| compound | space group | theory | density of states within about 0.4 eV of the Fermi level [states/eV per atom] | spin polarisation near the Fermi level [%] | largest spin moment on one atom [μB] |
|---|---|---|---|---|---|
| orthorhombic ordered MnBr0.5I2.5 | Amm2, orthorhombic | vdW-DF2 | 0.661 | 70.38 | 3.697 |